Simulation summary

formula, space group, system, lab value, functional, remark, result
CdZnAl4O8, "R3m, #160", -, -, PET-MAD-S 1.6 (machine-learned potential), -, lowest optical phonon frequency at Γ (imaginary shown as negative) 130.9 cm-1; orientation-averaged phonon thermal conductivity at 300 K 4.793 W/m·K; in-plane (⊥ c) lattice thermal conductivity at 300 K 4.243 W/m·K; κL along the c axis at 300 K 5.894 W/m·K; isotropic average of the lattice thermal conductivity tensor at 300 K in the absence of isotopic disorder 4.841 W/m·K
BaSr3Ni4Si4, "I4mm, #107", +2.25% (100) biaxial strain, -, DFT-PBEsol, -, lowest optical phonon frequency at Γ (imaginary shown as negative) 62.98 cm-1
SrCaO2, Pnma, -, -, rigid-ion Morse (force field), -, lowest optical phonon frequency at Γ (imaginary shown as negative) 36.45 cm-1
CsKRb2Mg4P4, I4mm, +2% biaxial strain in the (100) plane, -, DFT-r2SCAN, -, lowest optical phonon frequency at Γ (imaginary shown as negative) 58.33 cm-1; average high-frequency dielectric constant 5.518; direction-averaged n(0) 2.349
GaAlPSb, "R3m, #160", -, -, DFT-PBEsol, -, lowest optical phonon frequency at Γ (imaginary shown as negative) 66.86 cm-1; orientation-averaged phonon thermal conductivity at 300 K 26.65 W/m·K; in-plane (⊥ c) lattice thermal conductivity at 300 K 29.02 W/m·K; κL along the c axis at 300 K 21.89 W/m·K; isotropic average of the lattice thermal conductivity tensor at 300 K in the absence of isotopic disorder 27.14 W/m·K
Ag3VTe4, "P-43m, #215", -1% (110) biaxial strain, -, HISS, -, lowest optical phonon frequency at Γ (imaginary shown as negative) 33.47 cm-1
Mg6Ga3Si2Ge, "C2, #5", -2.4% (001) biaxial strain, -, DFT-r2SCAN, -, lowest optical phonon frequency at Γ (imaginary shown as negative) 83.39 cm-1
MgZn3S3Se, "Amm2, #38", -1% (001) biaxial strain, -, DFT-PBEsol, -, lowest optical phonon frequency at Γ (imaginary shown as negative) 61.86 cm-1; average high-frequency dielectric constant 5.863; direction-averaged n(0) 2.421
InGa2Al3Sb6, "P3m1, #156", -, -, PET-MAD-S 1.6+D3(BJ) (machine-learned potential), -, lowest optical phonon frequency at Γ (imaginary shown as negative) 27.18 cm-1
PtNi5, "P-6m2, #187", fixed CoNi5 cell, -, DFT-r2SCAN, doubtful: the result may have an error that comes from the set-up or the analysis, lowest optical phonon frequency at Γ (imaginary shown as negative) 45.90 cm-1
ZnAl3, "I4/mmm, #139", -, -, DFT-PBEsol, -, lowest optical phonon frequency at Γ (imaginary shown as negative) 134.9 cm-1; phonon-limited basal-plane resistivity at 300 K 3.523 μΩ-cm; c-axis electron-phonon resistivity at 300 K 3.772 μΩ-cm; electron-phonon mass enhancement parameter λ 0.494; electron mean free path at 300 K 16.01 nm
PtPdGe4, P4/mmm, on the lattice of PtPdSn4, -, PET-OMAD-S (machine-learned potential), -, lowest optical phonon frequency at Γ (imaginary shown as negative) 35.10 cm-1
Be3As2, "P6_3/mmc, #194", -, -, DFT-PBEsol, -, lowest optical phonon frequency at Γ (imaginary shown as negative) -272.4 cm-1; average high-frequency dielectric constant 11.40; direction-averaged n(0) 3.376; linear birefringence (e-ray index minus o-ray index) 0.361
HfAs2O6F2, "P-3m1, #164", fixed HfP2O6F2 cell, -, r²SCAN+D3(BJ), -, lowest optical phonon frequency at Γ (imaginary shown as negative) -110.8 cm-1
KNbO3, "Amm2, #38", +1.6% biaxial (010) strain at constant perpendicular cell length, "unstrained KNbO3 (Amm2): electronic permittivity = 4.69, refractive index = 2.3", r²SCAN+D3(BJ)-ATM, -, lowest optical phonon frequency at Γ (imaginary shown as negative) -173.7 cm-1; average high-frequency dielectric constant 4.845; direction-averaged n(0) 2.201
Cd3In2GaP3Se3, "Cm, #8", +1.6% (010) biaxial strain, -, DFT-r2SCAN, -, lowest optical phonon frequency at Γ (imaginary shown as negative) 47.31 cm-1